## PbZn4S3Se2 (I-4m2)
WC results
remark: doubtful: it includes the strain energy of another functional's geometry
formation energy from the elements: -0.62 eV atom⁻¹

## Li2CsICl2 (No. 121)
AM05 results
conduction-band effective mass: 0.40 m₀

## K2CaPbCl6 (No. 225)
DSH results
photon energy at which the absorption coefficient reaches 10 μm⁻¹: 7.010 eV
R at 589 nm: 5.614 %
589 nm refractive index: 1.621
k at 589 nm: 0.000
193 nm refractive index: 1.960
k at 193 nm: 0.000

## CFN (No. 44), at 1 GPa
r²SCAN+D3(BJ) results
remark: doubtful
a: 3.668 Å
unit-cell parameter b: 4.498 Å

## Sc2Ni2Zn (No. 71), -1.5% biaxial strain in the (010) plane
r2SCAN results
a: 4.018 Å
unit-cell parameter b: 5.218 Å
c: 7.361 Å
crystallographic density D_x: 5.869 g/cm³
mean NN distance: 2.477 Å
smallest first-neighbour distance of zinc: 2.466 Å

## CuAgIrBr6 (R3), -1.2% biaxial strain in the (0001) plane
r²SCAN+D3(BJ) results
N(E) within ~0.2 eV of E_F: 0.681 states/eV per atom
spin polarization around the Fermi energy: -78.50 %
largest local spin magnetic moment μ_spin: 0.391 μ_B
strain energy: 1.906 meV/atom
avg. in-plane stress (+ = tension): -1.021 GPa

## C10H14FeN4O12 (No. 2), at 2 GPa
rVV10 results
remark: doubtful: two programs disagree under rVV10
largest local spin magnetic moment μ_spin: 3.526 μ_B

## Ca3Ta2O3Se4 (No. 173), on the lattice of Ca3Ta2O3S4
HSE06 results
calculated energy band gap: 0.00 eV

## HfTaNb2Ni4Si8 (No. 107), spins ferromagnetic
HSEsol results
calculated energy band gap: 0.00 eV

## CaIrO3-type Ga2O3 (Cmcm)
PBEsol results
calculated minimum direct band gap: 1.488 eV
measured: Ga2O3 (β, C2/m): smallest direct gap 4.9 eV (ARPES)

## LaCdGeI (No. 166)
PET-OMat-S+D3(BJ) (machine-learned potential) results
min. optical phonon freq. at Γ (imag. as negative): 13.01 cm^-1

## SnGeSi4N8 (No. 6), +1% uniaxial strain along [100], other dimensions held
r2SCAN results
conduction-band effective mass: 0.43 m₀

## BeZn4Se5 (No. 82)
TASK results
conduction-band effective mass: 0.19 m₀

## MoRu8 (No. 139)
r2SCAN results
mean NN distance: 2.675 Å
a: 8.092 Å
c: 3.805 Å
⟨d⟩ from the Ru site to its 12 NNs: 2.693 Å

## Y2TaP3O (No. 71)
MVS results
N(E) within ~0.2 eV of E_F: 0.053 states/eV per atom

## NpAu2Sn2 (No. 139)
HSE06 results
remark: not the ground state
calculated energy band gap: 0.00 eV